First-principles data

## tetragonal Cu2ZrF8 [I422, no. 97], (101) slab, 4.7 Å thick layer
DFT-PBEsol results
highest spin magnetic moment among all atomic sites: 0.707 μ_B

## trigonal ZnS [P3m1, no. 156], bismuth incorporated on the sulfur sublattice (site 7 of 8), substituted fraction x = 1/24
HLE16 results
highest spin magnetic moment among all atomic sites: 0.382 μ_B

## cubic K2MnH6 [Fm-3m, no. 225]
DFT-r2SCAN results
highest spin magnetic moment among all atomic sites: 2.568 μ_B

## CoOsF6 [R-3]
PBEsol+SOC results
highest spin magnetic moment among all atomic sites: 2.643 μ_B
largest single-atom μ_orb (magnitude): 0.272 μ_B

## monoclinic BaCoTaO5 [C2/c, no. 15], (110) slab, 10.6 Å thick layer
vdW-DF-C09 results
highest spin magnetic moment among all atomic sites: 2.809 μ_B

## GdLuO3 [Pnma], (001) surface, 8.4 Å film
DFT-r2SCAN results
highest spin magnetic moment among all atomic sites: 6.760 μ_B

## tetragonal Rb2NaHoF6 [I4/m, no. 87]
optPBE-vdW results
highest spin magnetic moment among all atomic sites: 3.856 μ_B

## tetragonal Tl2MnSiSe4 [I-42m, no. 121], (100) slab, 11.9 Å thick layer
HISS results
remark: not the ground state
highest spin magnetic moment among all atomic sites: 4.615 μ_B